DFT results

We ran r2SCAN on F at N's lattice site in an m-HfO2(010) stack between TiN(001) electrodes, excess O 7.5 nm⁻² (electrode termination layer at interface 1, number of Ti neighbours = 5, sheet density 9.4×10¹³/cm²) (remark: one site in one model; includes a wider rearrangement of the stack; only its sign was checked against measurements) and found that its change in the barrier to electrons at the gate electrode (positive when the effective work function goes up) is 0.06 eV.